DFT results

tetragonal Ti4W8Au3 (I4/mmm); r2SCAN, Reuss's bound at 300 K; r2SCAN Reuss-averaged bulk modulus at 300 K 216.4 GPa
BiScSnO6 (P321); an optimally tuned hybrid (PBE-based, with a spin-orbit correction); calculated smallest vertical gap minus fundamental gap at the optimally tuned hybrid level 0.02 eV
cubic TlTaO3 (Fd-3m); r2SCAN+rVV10; formation enthalpy -2.5 eV/atom
Hf2N (I41/amd), (101) surface; r2SCAN; surface formation energy 2.6 J/m²
triclinic Cu14MgO16 (P-1); r2SCAN+U+rVV10; mean atomic volume 10 Å3/atom
tetragonal Sr5Ge3H (I4/mcm); r2SCAN; magnetization M 0.1 μ_B/atom
tetragonal iridium oxide (IrO2) (P42/mnm); r2SCAN; elongation of the Wulff shape 1.03; particle flatness (Wulff model) 1; percentage of total facet area from the dominant form in the equilibrium morphology 45 %; mean surface energy of the equilibrium morphology 1.94 J/m²; formation energy of a 5-nanometer particle -0.782 eV/atom; ECS sphericity 0.92
PbZr3O2 (P63/mmc); r2SCAN; bulk modulus B0 143 GPa
monoclinic Bi2Si2O7 (C2/m), B-on-Si substitution; the study of a defect (r2SCAN, against HSE06's band edges, with one trapped carrier's self-interaction removed); formation energy of the dopant with the Fermi level at midgap 0.68 eV
W4CoNiB4 (Pmmm); r2SCAN; formation enthalpy -0.4 eV/atom
triclinic Mg8Hg3ReTe12 (P1); r2SCAN+rVV10; modulus of rigidity 12 GPa; Young's modulus 33 GPa
rhombohedral Ca7Zn8Os(CO3)16 (R-3); r2SCAN; modulus of rigidity 44 GPa; Young's modulus 116 GPa
rhombohedral MgHfGe3O9 (R-3); DD-r2SCANH with spin-orbit coupling; calculated E_gap 7.2 eV
orthorhombic YWMoO6 (Pna21); r2SCAN+U+rVV10; crystal density 7.05 g/cm3
Cu16Mg7PdSi8Se24S8 (Cm); r2SCANh; crystal density 4.55 g/cm3; energy relative to competing phases 20 meV/atom
hexagonal Li2BaPt3 (P6/mmm); r2SCAN; mean atomic volume 18 Å3/atom
CsY5Ni4Bi4Te2 (P-3m1); r2SCAN+rVV10; formation enthalpy -1.0 eV/atom
tetragonal (CH4)(S8) (P4/n); r2SCAN+rVV10; modulus of rigidity 6 GPa; Young's modulus 15 GPa
ZrRhSb (Pnma), compare: structure; RPBE against the same structure relaxed again; RPBE energy above the lower-energy polymorph in the attempt's report 191 meV/atom
(001) triclinic Hf2Ta4Rh5Ir2Sb7 surface (P1); r2SCAN (remark: may be polar); surface formation energy 1.7 J/m²
Hf9Si8N16 (P31m); r2SCAN; crystal density 8.29 g/cm3; energy relative to competing phases 132 meV/atom; cohesive energy Ec 6.58 eV/atom; Fermi-level density of states 0.11 per eV per atom
(10-1) monoclinic Ta2S3 surface (P21/m); r2SCAN; E_vac − EF 4.6 eV
tetragonal Rb2Li4VSbS8 (P-42m); r2SCAN+rVV10; formation enthalpy -1.1 eV/atom
trigonal Ta2CSb2 (P-3m1); r2SCAN; crystal density 10.43 g/cm3; energy relative to competing phases 89 meV/atom; cohesive energy Ec 6.05 eV/atom; Fermi-level density of states 0.41 per eV per atom
triclinic GdSn2V8SbO28 (P-1); r2SCAN; bulk modulus B0 65 GPa
orthorhombic Y4O3I4 (Pmm2); HSE06; calculated minimum direct energy gap 1.71 eV; calculated E_gap with SO coupling 1.54 eV
LiCaCu2Al2 (Cmmm), (201) surface; PBEsol; surface formation energy 1.1 J/m²
(10-1) monoclinic CoNiSi2 surface (P21), no spin; r2SCAN; E_vac − EF 4.8 eV
(109) tetragonal Fe5Co4 surface (I4/mmm); r2SCAN; E_vac − EF 4.9 eV
(100) monoclinic Rh2SnTe surface (P21/c); r2SCAN (remark: on the second side of (100), next to Rh); activation barrier Ea for H2(ads) dissociation calculated with the r2SCAN functional 0.00 eV; r²SCAN co-adsorption energy of adjacent H2 fragments -0.77 eV; DFT-r2SCAN transition-state energy for bond cleavage in H2 -0.14 eV
monoclinic As2Se3 (P21/c); r2SCAN+D4; bulk modulus B0 15 GPa [observed: As2Se3 (amorphous): bulk modulus = 14 GPa]
alpha-europium molybdate; r2SCAN; modulus of rigidity 31 GPa; Young's modulus 80 GPa